First-principles data

DFT-r2SCAN predicts that BaAgIBr<sub>2</sub> [C2/m, No. 12] has a calculated density of 4.786 g/cc, a mean nearest-neighbour distance of 2.871 Å, an a-axis length of 14.98 Å, a cell length b of 10.03 Å, a c lattice constant of 4.919 Å and an angle between the a and c axes of the conventional cell of 92.55 °. LDA+U gives Mo<sub>2</sub>CrS<sub>2</sub>Se<sub>4</sub> [P3m1, No. 156] (remark: not the ground state; doubtful) a min. optical phonon freq. at Γ (imag. as negative) of 13.96 cm⁻¹. DFT-PBEsol predicts that NbRhSb [F-43m] has a V/N of 19.3 Å3/atom. PBEsol+DMFT predicts that RhAsS [Pmn2<sub>1</sub>, No. 31] has a maximum PM-phase persistent d-shell moment of 0.000 μB and a largest instantaneous d-electron local moment of 1.178 μB. DFT-PBEsol gives Mg<sub>2</sub>Zr<sub>2</sub>Zn [I4/mmm, No. 139] a c<sub>33</sub> of 89.56 GPa, a c<sub>44</sub> of 59.58 GPa, a Poisson's ratio from the Hill-averaged bulk and shear moduli of 0.281, a polycrystalline longitudinal elastic wave velocity v<sub>l</sub> of 4.927 km/s, a speed of sound (shear waves, polycrystal) of 2.717 km/s and a Debye characteristic temperature from elastic data of 331.7 K. DFT-r2SCAN gives Sr<sub>2</sub>Se<sub>5</sub>S [P1, No. 1] a V/N of 28.6 Å3/atom. DFT-PBEsol predicts that Ga3BAs2Sb2 [Pmm2] (remark: without LO-TO splitting) has a highest-frequency Γ mode without LO–TO splitting of 510 cm⁻¹. DFT-HSE06 predicts that V6Zn2C [I4/mmm] has a calculated bandgap energy of 0.00 eV. DFT (LDA) gives BiSbV<sub>2</sub>O<sub>8</sub> [P2, No. 3] a V/N of 14.5 Å3/atom. PET-MAD-S 1.6 (machine-learned potential) predicts that InGaAlBSb<sub>4</sub> [P222, No. 16] has a bulk elastic modulus of 57 GPa. HSEsol predicts that CaNb<sub>2</sub>O<sub>6</sub> [C2/m, No. 12] (ε<sub>biax</sub> = -1% in the (001) plane) has a calculated minimum direct band gap of 5.365 eV, a ΔE vs. the undeformed cell of 1.978 meV/atom and an average in-plane normal stress (+ tensile, − compressive) of -2.369 GPa. DFT-PBEsol gives scheelite SrWO<sub>4</sub> [I4<sub>1</sub>/a, No. 88] a c<sub>44</sub> of 31.15 GPa, a highest zone-center phonon frequency of the computed cell of 912.0 cm⁻¹, a Poisson's ratio from the Hill-averaged bulk and shear moduli of 0.306, a polycrystalline longitudinal elastic wave velocity v<sub>l</sub> of 4.220 km/s, a speed of sound (shear waves, polycrystal) of 2.230 km/s and a Debye characteristic temperature from elastic data of 304.5 K. GAM predicts that WTa<sub>3</sub> [Cmmm, No. 65] (remark: without LO-TO splitting) has a highest-frequency Γ mode without LO–TO splitting of 183 cm⁻¹. DFT-PBEsol gives gamma-TiCu [P4/nmm] (+1.2% biaxial strain in the (100) plane) (remark: without LO-TO splitting) a highest-frequency Γ mode without LO–TO splitting of 305 cm⁻¹. HLE17 predicts that B19 CdAu (at the lattice parameters of ZrAu) has an electronic density of states near the Fermi level (within about 0.2 eV) of 0.304 states/eV per atom and a mean carrier speed at the Fermi energy of 12.50 10⁵ m/s. PET-OMat-S (machine-learned potential) predicts that In2AlN3 [P-3m1] (at 3 GPa) has a lattice thermal conductivity (κ<sub>xx</sub> + κ<sub>yy</sub> + κ<sub>zz</sub>)/3 at room temperature of 6.352 W m⁻¹ K⁻¹, an in-plane (⊥ c) lattice thermal conductivity at room temperature of 6.115 W m⁻¹ K⁻¹, a κ<sub>L</sub> along the c axis at room temperature of 6.825 W m⁻¹ K⁻¹ and an average lattice thermal conductivity of the isotopically pure crystal at room temperature of 6.355 W m⁻¹ K⁻¹.